Simulation summary

With PW6B95-D3(BJ) on a saddle from the learned potential OrbMol-v2, we obtain for the gas-phase reaction WF6 + Si(NH2)(OSiH3)3 → W(NH2)F5 + SiF(OSiH3)3 (second reactant: a molecular model of an amino group on oxide; surface modeled: silicon oxynitride) (remark: not checked against measurements; DFT didn't confirm this saddle) a transition-state electronic energy relative to the separated reactants (singlet path, step 2 of 2) of 17.5 kJ/mol.
With r2SCAN-D4 on a saddle from the learned potential OrbMol-v2, we obtain for the gas-phase oxidative addition Ir(EtCp)(CO) + CH4 → IrH(EtCp)(CH3)(CO) (remark: not checked against measurements; DFT didn't confirm this saddle; strong spin-orbit coupling is left out) a transition-state electronic energy relative to the separated reactants (singlet path, step 2 of 2) of -55.2 kJ/mol.